Within HSE06 hybrid DFT, Ca on Al's site next to O on N's site in wurtzite AlN (P63mc) (charge +1, spin 1/2, about C1 symmetry, nucleus: Al with 4 N at 1.86 to 1.91 Å, 1.91 Å from the atom with the most spin) is found to have a ²⁷Al nuclear quadrupole coupling constant (NQCC) of 6.89 MHz, an EFG asymmetry parameter η of 0.54, a Voronoi atomic spin population ρ of -0.004 electrons, a Ns↑ − Ns↓ in the atom's PAW sphere of -0.003 electrons, an atomic p spin population ρp (PAW sphere) of -0.006 electrons and a Nd↑ − Nd↓ in the atom's PAW sphere of 0.003 electrons.